Q: What does r2SCAN give for NbN (niobium mononitride) [Fm-3m]?
A: The permittivity at 633 nm (ε1) is -24 and the permittivity at 633 nm (ε2) is 6.8.

Q: What does r2SCAN give for Hf4GaC2Sb [P-6m2]?
A: The permittivity at 633 nm (ε1) is -2.8 and the permittivity at 633 nm (ε2) is 16.

Task: estimate the r2SCAN result for CaRh6Zn5 [Immm].
Answer: permittivity at 633 nm (ε1) -2.1 and permittivity at 633 nm (ε2) 14

Q: What does r2SCAN give for HfTa2N [P4/nmm]?
A: The permittivity at 633 nm (ε1) is -8.3 and the permittivity at 633 nm (ε2) is 14.

Task: estimate the r2SCAN result for Hf4PdGa [I422].
Answer: permittivity at 633 nm (ε1) -8.5 and permittivity at 633 nm (ε2) 17

Q: What does r2SCAN give for AgSe2 [Pnnm]?
A: The permittivity at 633 nm (ε1) is 1.5 and the permittivity at 633 nm (ε2) is 2.6.

Q: What does r2SCAN give for Ni6CuAl [P4/mmm]?
A: The permittivity at 633 nm (ε1) is -10 and the permittivity at 633 nm (ε2) is 20.

Q: What does r2SCAN give for Sc3RuPt2Ga3 [P-62m]?
A: The permittivity at 633 nm (ε1) is 4.6 and the permittivity at 633 nm (ε2) is 15.